Simulation summary

At the r2SCAN meta-GGA level, the Zr_Ta defect in Al4ScTa2 (I4/mmm, tetragonal) (substituted fraction x = 1/8) shows a unit-cell parameter a of 6.778 Å, a lattice parameter c of 5.456 Å, an avg. dopant–NN distance (10 neighbors) of 2.834 Å and a relative change in volume per atom of 1.426 %.
According to r2SCAN meta-GGA, the Ta_Hf defect in Hf2Zn (I4/mmm, tetragonal) (substituted fraction x = 1/18) has a unit-cell parameter a of 3.229 Å, a lattice parameter c of 11.13 Å, an avg. dopant–NN distance (12 neighbors) of 3.030 Å and a relative change in volume per atom of -0.888 %.